First-principles data

| Crystal | Space group | Case | Functional | Remark | Isotropic HFCC for lanthanum-139 [MHz] | Anisotropic ¹³⁹La hyperfine coupling constant b (A∥ = a + 2b) [MHz] |
|---|---|---|---|---|---|---|
| hexagonal La₂O₃ | P-3m1, No. 164 | Mn_La center, charge -1, spin 5/2, about C3v symmetry, nucleus: La with 7 O at 2.39 to 2.73 Å, 5.83 Å from the atom with the most spin, mean of 3 alike | DD-PBE0 on HSE06 geometries | hardly checked against measurements for such a metal; the isotropic part lacks core polarization | 0.37 | 0.11 |